DFT results

Q: What does DFT (r2SCAN) give for a Mg2In(30-32) slab (space group P-62m)?
A: The surface formation energy is 0.64 J/m^2.

Q: What does r2SCAN, of the electrons alone, at long wavelengths give for AgNbO3 (space group R3c)?
A: The refractive index n is 2.486 and the birefringence magnitude is 0.128.

Q: What does r2SCAN+rVV10 give for barite-type CaSO4 (space group Pnma)?
A: The density ρ is 3.27 g/cm3, the signed distance to the hull of all other phases (positive above) is 34 meV atom⁻¹ and the cohesive energy of the solid is 5.19 eV atom⁻¹.
Experimentally, CaSO4 (CaSO4 II (anhydrite), Cmcm) has a density of 2.96 g/cm³. Experimentally, CaSO4 (Cmcm) has a cohesive energy of 2887.8 kJ/mol (298 K, standard enthalpy of atomisation).

Task: estimate the r2SCAN+rVV10 result for a Ta4SiAs3(013) slab (space group Pmm2).
Answer: surface formation energy 2.12 J/m^2